Task: estimate the r2SCAN result for Ta<sub>5</sub>Ni (C2/m, monoclinic).
Answer: minimum pair distance r<sub>min</sub> around Ni sites 2.759 angstrom